First-principles data

crystal & space group & case & method & remark & result \\
\hline
MgPbSnSe$_{3}$(11-20) slab & No. 156 & film 4.1 angstroms in thickness & r2SCAN & - & calculated band gap E$_{g}$ 2.26 eV \\
YRu4P12 & Im-3 & S substituting for P, 1 in 24 & BEEF-vdW & - & electronic density of states near the Fermi level (within about 0.4 eV) 0.155 states/eV per atom \\
RuIr$_{3}$ & No. 187 & Pd on the Ir site (PdIr) (next to 12 Ir), substituted fraction x = 1/27 & r2SCAN & - & electronic density of states near the Fermi level (within about 0.4 eV) 1.004 states/eV per atom \\
LaPuBr$_{6}$ & No. 147 & - & BEEF-vdW & doubtful: it includes the strain energy of another functional's geometry & E$_{form}$ -1.99 eV atom⁻¹ \\
LiAlPb$_{2}$O$_{6}$ & No. 146 & neutral Pb monovacancy (VPb) (site 1 of 2), calculated in a cell of 40 atoms & PBEsol & - & net spin magnetic moment per cell 4 μB; largest local spin magnetic moment μ$_{spin}$ 0.543 μB \\
Ni$_{3}$Cu$_{2}$Al$_{3}$ & No. 2 & - & r2SCAN+rVV10 & - & calculated band gap E$_{g}$ 0.00 eV \\
Ba2CrNbO6 & Fm-3m & Sc substituting for Cr, 1 in 4 & PBEsol+SOC & not the ground state & net spin magnetic moment per cell 8.998 μB; largest local spin magnetic moment μ$_{spin}$ 2.663 μB; maximum absolute site-resolved orbital moment m$_{orb}$ 0.040 μB \\
Co$_{3}$Ni$_{2}$O$_{8}$ & No. 12 & - & HSE06 & - & largest local spin magnetic moment μ$_{spin}$ 1.547 μB \\